DFT results

## InGaZnO4 in the amorphous phase, Ga atom (bonded to 4 O at 1.80 to 1.86 Å), sample 1, generated by quenching, no defect introduced
LAK on r2SCAN geometries results
remark: such values missed their lab check; a learned potential made the glass
⁷¹Ga C_Q: 12.2 MHz